First-principles data

At the DFT-r2SCAN level, an O atom (neighbours Ga at 1.86 Å (which has 4 O), Ga at 1.92 Å (3 O), Ga at 1.92 Å (5 O); 3.08 Å from the defect) at an O vacancy holding one H (charge -1; as H on metal; the missing O was bonded to 3 Ga; nearest metals Ga at 1.5 Å, Ga at 1.8 Å, Ga at 2.2 Å, Ga at 3.3 Å and Ga at 3.4 Å) in amorphous-phase Ga2O3 (remark: not checked against measurements; a learned potential made the glass; metals trap two of the electrons; without the cell's charged background, about 0.2 eV higher per unit of positive charge; with the core hole its sign may differ) shows an initial-state O 1s binding-energy shift (relative to its element's mean in the defect-free film) of -0.08 eV and an initial-state O 1s binding-energy shift (relative to the same atom without the defect) of -0.45 eV.
At the DFT-r2SCAN level, an O atom (bonded to 2 In and 1 Ga; 3.20 Å from the defect) at interstitial H (charge -1; as H on metal; nearest metals In at 1.9 Å, In at 2.0 Å, In at 2.3 Å, Ga at 3.2 Å and In at 3.3 Å) in amorphous In-Ga oxide (In:Ga = 2:1) (remark: not checked against measurements; a learned potential made the glass; usually not the lowest form at this charge; without the cell's charged background, about 0.2 eV higher per unit of positive charge; with the core hole its sign may differ) shows an initial-state O 1s binding-energy shift (relative to its element's mean in the defect-free film) of -0.30 eV and an initial-state O 1s binding-energy shift (relative to the same atom without the defect) of -0.10 eV.
According to DFT-r2SCAN, an O atom (bonded to 1 Ga and 3 Zn; 3.87 Å from the defect) at an O vacancy holding one H (charge -1; as H on metal; the missing O was bonded to 2 Ga and 2 Zn; nearest metals Ga at 1.1 Å, Ga at 1.7 Å, Zn at 2.3 Å, Zn at 2.4 Å and Zn at 3.5 Å) in amorphous ternary oxide containing gallium and zinc in a mole ratio of 1 to 1 (remark: not checked against measurements; a learned potential made the glass; metals trap two of the electrons; without the cell's charged background, about 0.2 eV higher per unit of positive charge; with the core hole its sign may differ) has an initial-state O 1s binding-energy shift (relative to its element's mean in the defect-free film) of -0.10 eV and an initial-state O 1s binding-energy shift (relative to the same atom without the defect) of -0.05 eV.
At the DFT-r2SCAN level, an O atom (neighbours Ga at 1.84 Å (which has 4 O), Ga at 1.95 Å (3 O), Zn at 2.03 Å (4 O), Zn at 2.38 Å (5 O); 3.26 Å from the defect) at an O vacancy (charge 0; the missing O was bonded to 2 Ga and 1 Zn; nearest metals Ga at 1.5 Å, Ga at 1.5 Å, Zn at 2.3 Å, Ga at 2.9 Å and Ga at 3.3 Å) in amorphous Ga-Zn oxide (Ga:Zn = 2:1) (remark: not checked against measurements; a learned potential made the glass; with the core hole its sign may differ) shows an initial-state O 1s binding-energy shift (relative to its element's mean in the defect-free film) of 0.10 eV and an initial-state O 1s binding-energy shift (relative to the same atom without the defect) of -0.18 eV.